Calculations on orthorhombic Zr<sub>6</sub>NiSi<sub>5</sub> in Amm2, #38 (mid pair) with SOGGA (remark: doubtful: it includes the strain energy of another functional's geometry) yield a pair binding energy (negative = bound) of 0.425 eV.
With r2SCAN, we obtain for monoclinic SrLa<sub>3</sub>Pd<sub>4</sub>As<sub>4</sub> in C2/m, #12 an E<sub>form</sub> of -1.34 eV atom⁻¹.
Calculations on aluminum-site magnesium (site 3 of 3) in monoclinic InGa<sub>4</sub>Al<sub>3</sub>N<sub>8</sub> in Cm, #8 (on 1 of 9 sublattice sites) with PBEsol (remark: doubtful: the moment doesn't fit the electron count, so bands are partly filled on this k-mesh) yield a net spin magnetic moment per cell of 0.688 μ_B and a largest atomic spin magnetic moment of 0.070 μ_B.
With PBEsol, we obtain for RbNa2Bi in Pmmn a lowest Γ-point phonon frequency excluding acoustic modes (imaginary reported as negative) of 39.02 cm-1.
With PBEsol, we obtain for the monoclinic Sr<sub>2</sub>ZnAl<sub>3</sub> (010) surface in Cm, #8 (7.0 Å thin film) a surface formation energy of 0.92 J/m2.
Calculations on orthorhombic K<sub>2</sub>PdSe<sub>2</sub> in Immm, #71 with HSE06 yield a cell parameter a of 3.767 Å, a b of 7.455 Å and a c of 9.763 Å.
With N12, we obtain for Ti2IrCo2PtAl2 in P-4m2 a total magnetic moment per atom of 0.31 μB per atom.
With LDA, we obtain for orthorhombic Sc<sub>5</sub>Ga<sub>2</sub>Te in Fmmm, #69 an average DOS within approximately ±0.4 eV of the Fermi level of 1.221 states/eV per atom.
With HSE06, we obtain for the neutral niobium vacancy in tetragonal Ta<sub>2</sub>NbSb in P4<sub>2</sub>/mmc, #131 (supercell of 32 atoms) an average DOS within approximately ±0.4 eV of the Fermi level of 0.422 states/eV per atom.
Calculations on Se substituting for O in Rb2IrO2F4 in C2/m (1 in 8) with SevenNet-l3i5 (machine-learned potential) yield a substitution energy of 2.09 eV.
With r2SCAN+SOC, we obtain for yttrium-site indium in cubic YB<sub>6</sub> in Pm-3m, #221 (on 1 of 8 sublattice sites) an average DOS within approximately ±0.4 eV of the Fermi level of 0.106 states/eV per atom.
With r2SCAN, we obtain for the tetragonal YRh<sub>3</sub>P (100) surface in I4mm, #107 (3.9 Å thin film) a calculated band gap of 0.00 eV.